DFT results

According to HSEsol, a neutral tin-on-scandium antisite in Cu4Sc3Sn2 (P31m) (27-atom simulation cell) has an electronic DOS in a window of about ±0.4 eV centered on the Fermi energy of 0.394 states/eV per atom.

According to GGA-PBEsol, Co4In5Ni(110) surface (P4/mmm) (8.7 Å thick film) (remark: doubtful) has a maximum local spin moment of 0.743 μ_B.

According to HSE, C4Hf2TaV (R-3m) has an electronic DOS in a window of about ±0.4 eV centered on the Fermi energy of 0.260 states/eV per atom.

According to GGA-PBEsol, AsLaNRu (P4/nmm) has a formation energy from the elements of -0.89 eV atom⁻¹.